Crystal; Space group; System; Functional; Surface energy [J m-2]
Zr3P; I-4, no. 82; (121) facet; r2SCAN; 1.91